the gas-phase protolysis Sc(Me-amd)Cp2 + HCl → ScCp2Cl + HMe-amd (HMe-amd: N,N'-dimethylacetamidine, Me-amd: N,N'-dimethylacetamidinate) was studied in ωB97M-V//ωB97X-D3(BJ) (remark: this method missed its lab check on activation energies), where its enthalpy of the singlet transition state for step 1 of 2 relative to the separated reactants at 298 K equals -38.1 kJ mol⁻¹.
an individual Ga atom on an uncovered RuAl(110) substrate was studied in transition-state theory on r²SCAN+rVV10 with rev-vdW-DF2's prefactor (remark: this method missed its lab check on barriers; the program warned about an electronic state; the slab's magnetism may be an artefact), where its k_hop per path along the easiest direction (T = 25 °C) equals 190 s⁻¹, its k_hop per path along the easiest direction (T = 100 °C) equals 25000 s⁻¹, its k_hop per path along the easiest direction (T = 250 °C) equals 6.7e+06 s⁻¹ and its k_hop per path along the easiest direction (T = 400 °C) equals 1.5e+08 s⁻¹.
Within LDA on r²SCAN+rVV10 geometries, an unsupported (011) nanosheet comprising 8 cationic layers of orthorhombic Pca21-ZrO2 (polar axis c, with 1 × (O replaced by 2 Cl) on each face per 38 Å² cell, faces named by its polarization as cut) (remark: not checked against measurements; the film left that phase as it relaxed, and what it became depends on the search; the bare film is only metastable) is found to have a formation energy of the Cl-substituted slab from the clean slab and HCl with loss of H2O, per O replaced by 2 Cl (negative if favourable) of -2.690 eV.
Bi substituting for Ga (BiGa) in beta-Ga2O3 [#12] (on the Ga site with 6 O neighbours at a mean 2.00 Å, net spin 1 μB at charge +1 and 0 μB at charge 0) was studied in HISS (remark: the host also self-traps holes; such barriers missed their lab check, and real ones can be far lower), where its classical h⁺ capture barrier (CCD curve crossing, q_initial = 0) equals 0.71 eV and its E_b (Marcus), hole capture, q = 0 equals 0.52 eV.
Be-doped tetragonal (P42/nmc) HfO2 with Be on 3.12% of cation sites and compensating vacancies on 1.56% of O sites (clamped to the polar phase's (111) plane at -2% biaxial strain, in its own lowest orientation, one quasi-random Hf31BeO63 cell) was studied in PBEsol (remark: not checked against measurements; the tetragonal cell is distorted, and is tetragonal only on average), where its shortest pseudocubic lattice parameter equals 5.064 Å, its intermediate pseudo-cubic cell parameter equals 5.064 Å and its max(a_pc, b_pc, c_pc) equals 5.112 Å.
an extra Tl atom in amorphous Al2O3 (Fermi level at mid-gap) was studied in r²SCAN+rVV10 on r²SCAN geometries (remark: not checked against measurements; a learned potential made the glass), where its equilibrium charge state equals 1 e.
a germanium monovacancy near the interface of SiO2 with the (001) face of germanium (0.8 Å into the Ge from interface 1, at a site bonded to 2 Ge + 2 O) was studied in HISS (remark: one site in one model; one charge is only metastable; the defect moves or rebonds away from this site; a nearby site is lower; a lower state of another sort isn't counted; includes a wider rearrangement of the stack; not converged with the cell's size; the same calculation in HSE06 missed its lab check), where its (-2/-3) charge transition level above the Ge VBM equals 0.94 eV.
interstitial O near the interface of amorphous Al2O3 on amorphous In3GaZn2O8 (1.3 Å into the amorphous Al2O3 from interface 1, bonded to 2 O at charge +2, bonded to 3 Al at charge -2) was studied in HSE06 (remark: one site in one model; includes a wider rearrangement of the stack; the defect moves or rebonds away from this site; not converged with the cell's size; its depth differs with its charge; this method missed its lab check; includes rebonding), where its ΔQ (0/-2) equals 23.0 amu^½ Å.
the SiH2CH3–H bond-breaking step SiH3CH3* → SiH2CH3* + H* on Si-terminated NiSi2(111) with 7.8 CO nm⁻² preadsorbed (1.15 nm² cell) was studied in harmonic transition-state theory on r²SCAN+rVV10//rev-vdW-DF2 (remark: the same calculation in rev-vdW-DF2 missed its lab check on clean surfaces' barriers; an adsorbed state may be short-lived; the layer has a lower arrangement that the search missed; the surface itself rearranges; the layer is metastable), where its log10 of the rate constant of the forward reaction in s⁻¹ at 200 °C equals 6.5, its log10 of the rate constant of the forward reaction in s⁻¹ at 300 °C equals 7.3 and its log10 of the rate constant of the forward reaction in s⁻¹ at 400 °C equals 7.9.
Within HSE06, an ordinary Ge–Ge bond in the vicinity of the interface of nitrided GeO2 with (001) germanium (0.1 Å into the amorphous GeO2 from interface 2, at a site bonded to 3 Ge + 1 O) (remark: one site in one model; one charge is only metastable; not converged with the cell's size; this method missed its lab check; includes rebonding) is found to have an ε_vert(-1→0) − E_V(Ge) of 0.08 eV, an ionic relaxation energy in charge state 0 after a vertical transition from charge state -1 of 1.95 eV and a ΔQ (0/-1) of 15.8 amu^½ Å.
The reaction Zr-O + HCl → Zr-Cl + H-O of one molecule with one Zr-O bond in amorphous Zr2Al2O7 (lowest found in a search over such bonds) was studied in PBE0-D3(BJ) on r²SCAN+rVV10 geometries (remark: the same calculation in r2SCAN+rVV10 missed its lab check on reaction energies; a learned potential made the glass; the search is unsure in glasses with a metal; the attacked bond doesn't fully break), where its ΔE_rxn (vs. free molecule + empty glass, negative = favourable) equals -0.53 eV.
Within B3LYP-D4/C-PCM, the second intermediate in the aqueous cleavage of the Si-O bond of Si(OH)3-OGe(OH)3 (a cluster model of SiGe's oxide) by H2F3⁻ (3 further explicit waters, etchant at 1 mol/L, associative path; at this point: adduct) is found to have a Si(central)–O(leaving) bond length of 1.854 Å, a Si–F bond distance (new bond) of 1.704 Å and a ∠(new ligand–central atom–leaving group) of 178 °.
Within DD-PBE0 on HSE06 geometries, a complex of Ge substituting for Si and B substituting for C (GeSi–BC) in 4H-SiC (4H polytype, charge +1, spin 1, on the hexagonal site of Si and the quasi-cubic site of C, about C1 symmetry, nucleus: C with 4 Si at 1.89 to 1.90 Å, 3.04 Å from the atom with the most spin) (remark: the ground state is unsure) is found to have an A_iso(¹³C) of 6.42 MHz, a dipolar ¹³C hyperfine coupling constant T (A∥ = a_iso + 2T) of 5.39 MHz and a Voronoi atomic spin population ρ of 0.111 electrons.
A knocked-on silicon atom in Si2N2O (sinoite structure, axes c < b < a, bonded to 3 N and 1 O, 200-atom cell at 0 K, kicked along [-0.25 0.69 1], 46° from pointing at a bonded neighbour, on a line that passes 0.5 Å from the O atom 3.3 Å ahead, one trajectory after a recoil of 46.9 eV) was studied in r²SCAN molecular dynamics, where its distance of the primary knock-on atom (PKA) from its initial position at 37.13 fs equals 2.70 Å, its distance of the primary knock-on atom (PKA) from its initial position at 54.69 fs equals 2.95 Å, its distance of the primary knock-on atom (PKA) from its initial position at 82.48 fs equals 2.97 Å, its distance of the primary knock-on atom (PKA) from its initial position at 122.83 fs equals 2.48 Å, its distance of the primary knock-on atom (PKA) from its initial position at 184.75 fs equals 0.65 Å and its distance of the primary knock-on atom (PKA) from its initial position at 275.48 fs equals 0.13 Å.
Within r²SCAN+rVV10, the reaction In-O-H* + ZnEt2 → In-O-ZnEt* + C2H6 (next cycle's ligand exchange; following O-H* + InMe3 → O-InMe2* + CH4 and then O-InMe2* + H2O → O-InMe(OH)* + CH4 and then O-InMe(OH)* + H2O → O-In(OH)2* + CH4; the grafted In is bonded to one O and one OH of the surface) on α-cristobalite SiO2(101) with 4.9 single silanols per nm² (1.63 nm² cell) (remark: other bonds change too; the starting surface has a lower form) is found to have a ZPE correction to the reaction energy from separated reactants to separated products of 0.08 eV.
Within r2SCAN, an In atom (bonded to 6 O; 3.85 Å from the defect) at interstitial H (charge -1; as a hydroxyl; nearest metals In at 2.4 Å, In at 2.6 Å, Zn at 2.7 Å, Zn at 2.7 Å and In at 2.8 Å) in amorphous indium-zinc oxide (2:1 In:Zn) (remark: such values missed their lab check, which had only other elements; a learned potential made the glass; it may ionize in a larger cell; metals trap two of the electrons, and in HSE06 such forms are almost never as stable as charge +1) is found to have a ¹¹⁵In NMR quadrupolar coupling parameter C_Q of -177 MHz and an asymmetry parameter of the nuclear quadrupole interaction of 0.65.
Within HSE06, Ga_i near the a-Al2O3/a-InGaZn4O7 interface (4.6 Å into the amorphous Al2O3 from interface 2, bonded to 4 O at charge +3, bonded to 1 O at charge +1) (remark: one site in one model; one charge is only metastable; includes a wider rearrangement of the stack; the defect moves or rebonds away from this site; not converged with the cell's size; its depth differs with its charge; this method missed its lab check; includes rebonding) is found to have a ΔQ (+3/+1) of 42.5 amu^½ Å.
a 3-atom Re cluster on bare distorted cubic TaN(100) (lowest form found, unreacted with the surface) was studied in PBEsol (remark: the same calculation in r2SCAN+rVV10 missed its lab check; rests on an intact structure that is metastable against reacting with the surface; a soft, vacancy-free slab, unlike the real crystal), where its E_b = [n E_adatom/slab − E_cluster/slab − (n − 1) E_slab]/n equals 1.18 eV, its ΔE for detaching one adatom to infinite separation on the surface equals 1.91 eV, its energy per atom relative to the bulk metal equals 2.62 eV and its mean adsorption energy per atom relative to free atoms (positive = exothermic) equals 6.17 eV.
Within optB86b-vdW on r²SCAN geometries, Hf on Zr's site in ZrC [Fm-3m] (rich limits set by the pure elements or spontaneous vacancies, ignoring other compounds) (remark: not checked against measurements) is found to have a solution energy of Hf under Zr-rich conditions, relative to bulk Hf of -0.89 eV and a solution energy of Hf under C-rich conditions, relative to bulk Hf of -2.08 eV.
Within r²SCAN ΔSCF, a Ga atom (with a share of the trapped electrons; neighbours O at 1.84, 1.86 and 1.95 Å; nearest metal Ga at 2.41 Å; 2.73 Å from the defect) at interstitial H (charge -1; as a hydroxyl; nearest metals Ga at 2.3 Å, Zn at 2.6 Å, Zn at 2.7 Å, Ga at 2.7 Å and Ga at 3.4 Å) in amorphous gallium-zinc oxide (1:5 Ga:Zn) (remark: not checked against measurements; a learned potential made the glass; metals trap two of the electrons, and in HSE06 such forms are almost never as stable as charge +1; without the cell's charged background, about 0.2 eV higher per unit of positive charge) is found to have an E_B(Ga 2p) − ⟨E_B(Ga 2p, defect-free film)⟩ of -0.65 eV.
the dissociation of adsorbed Si3H8 into adsorbed SiH3SiH2SiH2 and H on CO-precovered Ni/Si-terminated NiSi(111) (8.6 CO/nm²) (1.16 nm² cell) was studied in optB88-vdW//rev-vdW-DF2 (remark: the same calculation in rev-vdW-DF2 missed its lab check on clean surfaces' barriers; the surface itself rearranges; the layer rearranges into a higher form than its reference, and a lower one may exist; the saddle is mainly another motion than the bond's breaking), where its reaction barrier measured from the adsorbed reactant equals 1.19 eV, its reverse activation energy relative to the separately adsorbed products equals 1.61 eV and its apparent activation barrier, referenced to the gas-phase reactant equals 0.57 eV.
The recoil ejection of F from the surface of Si(111) surface capped with one H per outermost atom and then modified by adding HF at an areal density of 2.6 nm⁻² (kick along the outward normal to the F atom, which has 1 F-Si bond to the surface and is outermost, 1.15 nm² cell at 0 K) was studied in RPBE on r²SCAN geometries (remark: the same calculation in r2SCAN missed its lab check on differences between elements' cohesive energies), where its energy to remove a neutral F atom to infinity without relaxation equals 6.44 eV.
Within DD-PBE0 on HSE06 geometries, Fe substituting for Ti (FeTi) in rutile TiO2 (charge -1, spin 5/2, about D2h symmetry, nucleus: Ti with 6 O at 1.92 to 2.00 Å, 2.96 Å from the atom with the most spin, mean of 2 alike) (remark: not checked against measurements; the sign means little, as η is near 1) is found to have a ⁴⁷Ti quadrupolar coupling constant of 18.2 MHz.
an additional Ge atom in organosilicate glass (SiCOH) with a 25% fraction of CH2 bridging groups (charge +2, Fermi level at mid-gap, mean over cells' lowest sites) was studied in r2SCAN (remark: not checked against measurements; the glass is a bond-switching model), where its solution energy relative to bulk Ge equals 5.26 eV and its solution energy referenced to the isolated Ge atom equals 1.39 eV.
the second intermediate in the aqueous cleavage of the Si-Si bond of SiF3-Si(GeH3)3 (a cluster model of SiGe) by water (3 further explicit waters, in pure water, associative path; at this point: with the bond broken and a new group on the center) was studied in ωB97M-V/SMD//B3LYP-D4, where its intrinsic atomic orbital (IAO) charge on the Si center equals 2.13 e, its IAO partial charge of the leaving silicon atom equals -0.38 e and its Si-O Wiberg bond order (new bond) equals 0.83.
C at a vacancy trap on the Ta sublattice of hexagonal Ta5N6 [#193] (the lowest of the inequivalent Ta sites, C next to 1 N, host N/Ta displaced off the lattice sites, including the vacancy's formation, C taken from CH4 with release of H2, removed Ta referred to the pure element) was studied in RPBE on rescaled r²SCAN geometries (remark: not checked against measurements; the real crystal is probably full of vacancies, unlike this ideal one; a site further from the vacancy may bind it more), where its E_sol (no ZPE) equals 5.13 eV and its ZPE-corrected solution energy (ZPE from r2SCAN) equals 4.62 eV.
Within rev-vdW-DF2, the TiCl3–Cl bond-breaking step TiCl4* → TiCl3* + Cl* on Al-terminated Al3Ti(110) with 3.6 CH3CH(CH2)CH3 nm⁻² preadsorbed (1.4 nm² cell) (remark: this method missed its lab check on clean surfaces' barriers; the layer rearranges into a higher form than its reference, and a lower one may exist; getting through the layer probably has a higher barrier) is found to have a reaction barrier measured from the adsorbed reactant of 0.92 eV and an apparent activation barrier, referenced to the gas-phase reactant of 0.33 eV.
Within DD-RSH-CAM + a hydrogenic model with r²SCAN's band mass, C on Se's site in rock-salt PbSe [Fm-3m] (remark: spin-orbit coupling matters here, and is left out; this method missed its lab check) is found to have an ε(0/1-) − E_v of 0.00 eV, an E_c − ε(0/1-) of 0.54 eV, an ε(1-/2-) − E_v of 0.00 eV and an E_c − ε(1-/2-) of 0.54 eV.
CH3 adsorbed on Si-terminated tetragonal MoSi2(112) precovered with 3.6 (Cp) per nm² (1.65 nm² cell) was studied in rev-vdW-DF2 (remark: this method missed its lab check on clean surfaces; the search may have missed a lower arrangement of the layer; the clean surface's cell may differ in width), where its E_ads − E_ads(clean surface), positive if weaker equals 0.54 eV.
a Si vacancy with added 2 H near the interface of HfO2/SiO2 on Si(001) (3.0 Å into the Si from interface 1, the upper (001) face of Si against SiO2) was studied in HSE06 (remark: one site in one model), where its net spin magnetic moment in charge state -2 equals 0.00 μB.
An O atom (bonded to 3 Ga; 3.59 Å from the defect) at interstitial H (charge -1; as a hydroxyl; nearest metals Ga at 2.4 Å, Ga at 2.5 Å, Zn at 2.8 Å, Ga at 2.9 Å and Ga at 3.0 Å) in amorphous gallium-zinc oxide (5:1 Ga:Zn) was studied in HSE06 on r²SCAN geometries (remark: such values missed their lab check; a learned potential made the glass; metals trap two of the electrons; includes a lasting rearrangement of the glass), where its ¹⁷O quadrupolar coupling constant C_Q equals 5.84 MHz.
the reaction Ru(cod)(CO)3* → Ru(cod)(CO)2* + CO* on Ru(0001) precovered with 10.1 H per nm² (1.59 nm² cell, cod: 1,5-cyclooctadiene) was studied in rev-vdW-DF2 (remark: the search may have missed a lower arrangement of the layer), where its TS Ru···O distance (bond cleavage) equals 2.94 Å, its abs(ν_imag) at the TS, rigid slab equals 32 cm^-1, its Bader charge on the adsorbate in the transition state (net) equals -1.02 e and its zero-point energy correction to the forward activation energy equals -0.01 eV.